Calculated properties

ordered Ga$_{0.5}$Al$_{0.5}$Sb [P2/m, No. 10] | r2SCAN meta-GGA (remark: without LO-TO splitting) | highest zone-center phonon frequency 386 cm-1
ScAgZnAl [F-43m] | PET-OMAD-S (machine-learned potential) (remark: without LO-TO splitting) | highest zone-center phonon frequency 243 cm-1
CuPbS$_7$Y$_3$ [P6$_3$, No. 173] | DFT (PBEsol) (remark: without LO-TO splitting) | highest zone-center phonon frequency 348 cm-1
MgPd$_2$Sn [Fm$\bar{3}$m, No. 225] | r2SCAN meta-GGA (remark: without LO-TO splitting) | highest zone-center phonon frequency 242 cm-1